Computed values

At the HSE06 hybrid DFT level, V_O plus 2 N replacing 2 neighboring O, near the a-HfO₂/a-In₂O₃ heterointerface (within non-crystalline In₂O₃, 1.3 Å from interface no. 1) (remark: one site in one model; the glass itself may hold the carrier; the defect moves or rebonds away from this site; an unsure charge correction; this method missed its lab check) shows an E_t − E_v (+6/+5), a-In₂O₃ of 1.64 eV and an E_t − E_v (+5/+2), a-In₂O₃ of 2.04 eV. At the LAK on r²SCAN geometries level, an O atom (bonded to 1 In and 2 Ga at 1.83 to 2.11 Å) in amorphous oxide of In and Ga in the atomic ratio 1:5 (melt-quench model no. 5, without defects) (remark: such values missed their lab check; a learned potential made the glass) shows an oxygen-17 quadrupolar coupling C_Q of 4.59 MHz. At the LAK on r²SCAN geometries level, a Zn atom (bonded to 4 O; 3.75 Å from the defect) at an O vacancy (charge +2; the missing O was bonded to 4 Zn; nearest metals Zn at 1.9 Å, Zn at 1.9 Å, Zn at 2.1 Å, Zn at 2.3 Å and Zn at 3.4 Å) in amorphous In-Zn oxide (In:Zn = 1:5) (remark: such values missed their lab check; a learned potential made the glass; includes a lasting rearrangement of the glass) shows a C_Q(⁶⁷Zn) of 11.3 MHz. At the HSE06 on r²SCAN geometries level, an O atom (bonded to 1 In, 1 Ga and 2 Zn; 2.74 Å from the defect) at interstitial H (charge -1; as H on metal; nearest metals Ga at 1.7 Å, Zn at 1.7 Å, Zn at 2.7 Å, Ga at 3.3 Å and Ga at 3.3 Å) in amorphous InGaZnO₄ (a-InGaZnO₄) (remark: such values missed their lab check; a learned potential made the glass; usually not the lowest form at this charge; includes a lasting rearrangement of the glass) shows an oxygen-17 quadrupolar coupling C_Q of 1.30 MHz. According to r²SCAN+rVV10, an isolated slab with 6 metal-atom layers built from bulk P21/c HfO₂ in the (-111) orientation (H₂O-covered faces (2 per face), doped with 2 Y on Hf sites and 1 O vacancy per 44 Å² cell, dopants in the topmost cation layer) (remark: not checked against measurements; includes a lasting rearrangement of the host; sensitive to the arrangement of H; the k-mesh can miss a band edge) has a depth of the valence band maximum below the vacuum level of the face near the dopants of 6.11 eV, an ionisation energy of the far face of 6.53 eV, a dopant-side electron affinity of 1.49 eV, an E_vac − E_CBM at the far surface of 1.91 eV and a calculated band gap (counting any surface states) of 4.62 eV. According to r²SCAN+rVV10, GaAs(110) slab, initially bare, with Cl surface coverage of 8.9 atoms per square nanometre (1.35 nm² slab cell) (remark: a rebuilt layer, which a real surface needn't reach) has a mean Bader charge of lifted surface Ga bonded to 2 Cl from the added atoms, after modification of 1.09 e. At the PBEsol on HSE06 geometries level, the Mg-Mg pair (Mg_Al–Mg_Al) in 2H-aluminum nitride (charge -1, spin 1/2, about Cs symmetry, nucleus: N with 3 Al at 1.85 to 1.87 Å and 1 Mg at 2.06 Å, 3.12 Å from the atom with the most spin) shows an isotropic hyperfine parameter A_iso of ¹⁴N of 3.85 MHz, a nitrogen-14 anisotropic hyperfine parameter (A∥ − a)/2 of 5.62 MHz, a ¹⁴N NQCC of 0.57 MHz and a site spin magnetisation (Voronoi-cell integration) of 0.114 electrons. According to r2SCAN meta-GGA, an added V atom in a-W₅₀Si₂₀N₃₀ (initial guess: largest voids, structure relaxed, mean across sites) (remark: a learned potential made the glass) has a QTAIM charge of V at the saddle point of the hop with the smallest migration barrier of 1.05 e, an atoms-in-molecules (AIM) volume of V at the saddle of the easiest diffusion jump of 9.9 Å³, an atomic magnetic moment of V at the saddle of the minimum-barrier hop of 0.6 μB and a first-neighbor distance of V at the saddle of the hop with the lowest activation energy of 1.95 Å. According to RPBE on r²SCAN geometries, an added Si atom in a-Ru₈₀P₂₀ (initial guess: largest voids, structure relaxed, mean across sites) (remark: not checked against measurements; a learned potential made the glass) has a heat of solution relative to bulk Si of -0.60 eV. According to RPBE//r²SCAN+rVV10, the reaction Al-O-H* + LaCp3 → Al-O-La(C5H5)2* + CpH (next cycle's ligand exchange; following O-H* + AlMe3 → O-AlMe2* + CH4 and then O-AlMe2* + H2O → O-AlMe(OH)* + CH4 and then O-AlMe(OH)* + H2O → O-Al(OH)2* + CH4; the grafted Al is bonded to one O and one OH of the surface) on α-cristobalite SiO₂(101) with a single-silanol density of 4.9 nm⁻² (A_cell = 1.63 nm²) (remark: r2SCAN+rVV10 missed its lab check on barriers; the reference surface relaxed to a lower form; the starting fragment isn't quite the equation's) has an activation energy from the adsorbed state of 0.43 eV, an E(TS) − E(separated reactants) of 0.45 eV, a reverse barrier from the adsorbed products of 0.70 eV and an overall barrier E_b (biggest climb from any state to a downstream state, up to and including desorption) of 0.45 eV. At the ωB97X-D3(BJ) level, the reactant complex of the gas-phase ligand exchange Rh(MeCp)(chd) + AlCl3 → Rh(chd)Cl + Al(MeCp)Cl2 (singlet; chd: 1,3-cyclohexadiene) shows a r_Al–C (bond formed during the reaction) of 2.17 Å and a bond order (Mayer) of the Al–C bond formed on going from reactants to products of 0.58. According to ωB97M-V//ωB97X-D3(BJ), the gas-phase dissociative electron attachment e⁻ + Cu(nacnac)(SMe2) → Cu(SMe2) + nacnac⁻ (nacnac: N,N'-dimethyl-2,4-pentanediiminato) (remark: not checked against measurements) has an E_th (thermochemical, 0 K) of 2.25 eV. At the TASK on r²SCAN geometries level, Mo_Ga-substituted α-Ga₂O₃ (R-3c) at an Mo fraction of 1.56% on the Ga site, 6.5×10²⁰ cm⁻³ (periodic dopants in charge state q = 0, undoped lattice parameters from r2SCAN, w/o SOC) (remark: not checked against measurements) shows a calculated mean energy of the majority-spin Mo d level in the gap relative to the VBM of 2.94 eV, a calculated bottom of the majority-spin Mo d level in the gap, above the valence band edge of 2.91 eV, a calculated top of the majority-spin Mo d level in the gap above the valence band edge of 3.01 eV, a filling of the majority-spin molybdenum d level in the gap of 100 % and a PDOS weight on Mo of the majority-spin Mo-d in-gap state of 79 %. According to RPBE//rev-vdW-DF2, SiClI₂(ads) → SiI₂(ads) + Cl(ads) on Si-terminated Mo₅Si₃(110) has an activation energy from the adsorbed reactant of 0.05 eV. According to DD-PBE0 on r²SCAN+rVV10 geometries, a perovskite (SrHfO₃)_8 cell with Bi occupying 1 and Li occupying 1 of the Sr positions (most stable configuration found, stress-free, Pm symmetry) (remark: not checked against measurements) has a calculated band gap of 5.95 eV. At the PBEsol on HSE06 geometries level, a vacancy of O next to interstitial H in ZrSiO4 [I41/amd] (charge 0, spin 1/2, about Cs symmetry, nucleus: Zr with 7 O at 2.14 to 2.29 Å, with the most spin) (remark: hardly checked against measurements for such a metal; this charge is never the stable one; much of the isotropic part may be the PAW potential's error; the isotropic part is numerically unsure by about 3 MHz; the orbital term is left out, and may be large; the isotropic part lacks core polarization) shows an isotropic hyperfine parameter a for zirconium-91 of 28.3 MHz. According to ωB97M-V//ωB97X-D3(BJ), the gas-phase oxidative-addition pathway from Ni(CO)₃ + PH₃ to NiH(PH₂)(CO)₃ (remark: this method missed its lab check on transition metals' reaction enthalpies; a species has a lower, rearranged form) has an enthalpy of reaction at 298 K of 46.3 kJ/mol, a Gibbs free energy of reaction at 100 °C and 1 bar of 99.5 kJ/mol, a Gibbs free energy of reaction at 200 °C and 1 bar of 113.9 kJ/mol, a Gibbs free energy of reaction at 300 °C and 1 bar of 128.2 kJ/mol and a Gibbs free energy of reaction at 400 °C and 1 bar of 142.2 kJ/mol. According to HSE06 hybrid DFT, Hg on Si's site in zinc-blende SiGe [F-43m] (an ordered alloy, charge -1, spin 1/2, about Cs symmetry, nucleus: Si with 4 Ge at 2.39 to 2.41 Å, 6.15 Å from the atom with the most spin, mean of 2 alike) (remark: sensitive to the k-mesh; the isotropic part lacks core polarization) has a ²⁹Si isotropic hyperfine coupling constant of -13.6 MHz and a b(²⁹Si) (A∥ = a + 2b) of -3.87 MHz. At the DD-r²SCAN level, the Zn-As pair (Zn_Si–As_Si) in diamond cubic silicon [Fd-3m] (net magnetization 1 μB (q = 0), 0 μB (q = -1)) shows an acceptor ionization energy (0/-) of 0.32 eV and an acceptor level (0/-) below E_c of 0.83 eV. According to ωB97M-V//ωB97X-D3(BJ), the gas-phase ligand exchange MoO2(acac)2 + Al(CH3)2Cl → MoO2(acac)Cl + Al(acac)(CH3)2 (acac: acetylacetonate) (remark: not checked against measurements) has a ΔH‡(298 K) relative to separated reactants on the singlet surface of -68.0 kJ/mol. According to DFT (PBEsol), wurtzite GaN with Ca on 4.17% of the cation sites and Ge on 4.17% of the cation sites (stress-free, one quasi-random Ga44Ca2Ge2N48 cell) (remark: the same calculation in r2SCAN+rVV10 missed its lab check) has an ε∞ (E ⊥ c) of 5.92 and an electronic contribution-only relative permittivity ε_∞,33, 3 ∥ c of 6.09. According to r²SCAN molecular dynamics, the Sb primary knock-on atom (PKA) in GaSb (gallium antimonide) [F-43m] (E_PKA = 11.9 eV, single run, coordination 4 Ga, 144-atom box, 0 K, recoil angle ≈3° to [111] and 68° to a PKA-to-neighbor bond vector, impact parameter b = 2.3 Å for Ga 4.5 Å ahead) has a t(E_pot,max) of 220.9 fs, a PKA displacement at the potential energy maximum of 4.44 Å, a Ga–Ga distance of closest approach in the simulation cell of 2.25 Å, a Ga–Sb distance of closest approach in the simulation cell of 2.42 Å and a Sb–Sb distance of closest approach in the simulation cell of 2.72 Å. At the r2SCAN meta-GGA level, an O atom (bonded to 4 In; 2.79 Å from the defect) at interstitial H (charge -1; as a hydroxyl; nearest metals Zn at 2.5 Å, In at 2.7 Å, Zn at 2.7 Å, Zn at 2.8 Å and In at 3.1 Å) in a-In–Ga–Zn–O with cation ratio In:Ga:Zn = 2:1:3 (remark: such values missed their lab check; a learned potential made the glass; metals trap two of the electrons, and in HSE06 such forms are almost never as stable as charge +1; includes a lasting rearrangement of the glass) shows an oxygen-17 quadrupolar coupling C_Q of 2.42 MHz and an asymmetry parameter η of the electric field gradient tensor of 0.54. According to optB88-vdW//rev-vdW-DF2, the reaction Ru(cymene)(chd)* → Ru(chd)* + cymene* on Ru(10-11) (chd: 1,3-cyclohexadiene, cymene: p-cymene) (remark: this method puts whole depositions too far uphill; an adsorbate's ring lies on the surface, and has nearly left its metal) has a reaction energy at infinite separation of the adsorbed species of -3.39 eV. According to r²SCAN+rVV10, a single Mn adatom on Zn(0001) (remark: functionals disagree on its spin) has a shortest interatomic distance to Zn at the equilibrium adsorption site (lowest in energy) of 2.60 Å, a h_ad at the global-minimum site (zero at the clean surface's outermost atom) of 2.04 Å, a Bader charge in the most favourable adsorption site of 0.38 e and a Hirshfeld spin moment (absolute value) of the adsorbed atom at its global-minimum adsorption site of 5.19 μB. At the PBEsol on r²SCAN+rVV10 geometries level, KTaO₃ perovskite ((111)-oriented film, +2% biaxial strain, Cm, a_pc ≤ b_pc ≤ c_pc) (remark: not checked against measurements) shows a mean O Born charge Z* parallel to a of -3.23 e, an average Born dynamical charge of O along b of -3.23 e and an average Born effective charge of O along the c axis of -3.18 e. At the HSE06 hybrid DFT level, an In DB (neighbors: 2 As, 1 O) near the HfO₂/InAs(001) interface (In-terminated InAs) (0.3 Å into the InAs from interface 1, the upper cation-terminated (001) face of InAs against HfO2, total charge 0, reaction: among the atoms of In• + HF, a step that breaks As-In and F-H and forms As-H) (remark: one path at one site in one model; not checked against measurements) shows a relative energy of the final state (zero: separated neutral dangling bond and HF gas molecule) of -0.28 eV. At the ωB97M-V/SMD//B3LYP-D4 level, the aqueous cleavage of the Si-Si bond of SiF3-SiH2F (a cluster model of silicon) by OH⁻ (3 further explicit waters, etchant at 1 mol/L, associative path) (remark: this method missed its lab check) shows a ΔG of the first intermediate (adduct) vs. separated reactants at 25 °C of -88.4 kJ/mol, a relative Gibbs energy of TS2 (Si-Si cleavage, 25 °C, separated reactants = 0) of -11.9 kJ/mol, a Gibbs energy of the 2nd intermediate with respect to the infinitely separated reactants at 25 °C (bond ruptured, new group attached to the centre) of -27.3 kJ/mol, a G_rel of the 3rd TS (2 H transfers, T = 25 °C, separated reactants as reference) of -22.7 kJ/mol and a relative free energy of the product complex (PC) at 25 °C, with the sum of the isolated reactants set to zero of -206.4 kJ/mol. At the HSE06 hybrid DFT level, the vacancy-Ge pair (Vac_N–Ge_Ga) in hexagonal gallium nitride (charge +1, spin 1/2, about C3v symmetry, nucleus: Ga with 4 N at 1.94 to 1.95 Å, 5.2 Å from the atom with the most spin) shows a ⁶⁹Ga nuclear quadrupole coupling eQV_zz/h of -1.22 MHz, a η_Q of 0.00, a site spin magnetisation (Voronoi-cell integration) of 0.005 electrons, a s-orbital spin population in the atom's PAW sphere of -0.001 electrons and a spin-up minus spin-down p occupation in the atom's PAW sphere of -0.002 electrons. According to r2SCAN meta-GGA, an O atom (bonded to 3 In and 1 Zn; 3.85 Å from the defect) at an O vacancy holding one H (charge +1; as H on metal; the missing O was bonded to 3 In; nearest metals In at 1.9 Å, In at 2.0 Å, In at 2.1 Å, Zn at 3.5 Å and In at 3.5 Å) in amorphous oxide of In and Zn in the atomic ratio 5:1 (remark: not checked against measurements; a learned potential made the glass; without the cell's charged background, about 0.2 eV higher per unit of positive charge; with the core hole its sign may differ) has an O 1s XPS binding energy shift (initial-state approximation) referenced to the mean of all O sites in the defect-free film of -0.04 eV and an initial-state O 1s core-level shift (CLS) from the same atom's binding energy in the pristine structure of -0.09 eV. According to DD-PBE0 on HSE06 geometries, F on O's site next to Ti on Hf's site in HfZrO4 [Pc] (polar orthorhombic phase, Hf and Zr in alternate (001) planes, charge +2, spin 1/2, on the O site with 1 Hf and 2 Zr at a mean 2.11 Å, about C1 symmetry) has a net unpaired spin on all fluorine atoms combined of 0.00 electrons, a net unpaired spin on all hafnium atoms combined of -0.01 electrons, a net unpaired spin on all oxygen atoms combined of 1.05 electrons, a net unpaired spin on all titanium atoms combined of -0.04 electrons and a net unpaired spin on all zirconium atoms combined of -0.01 electrons. According to one-shot HSE06 on r²SCAN+rVV10 orbitals and geometries, a free-standing (112) slab of tetragonal (P42/nmc) ZrO₂ with 8 cation layers (bare slab, Miller indices for a 3.6 × 3.6 × 5.2 Å cell) (remark: not checked against measurements; it may have no barrier to the lower form; only metastable; the k-mesh can miss a band edge) has a mean ionization potential (IP) of the top and bottom surfaces of 7.11 eV and a mean electron affinity of the two faces of 1.92 eV.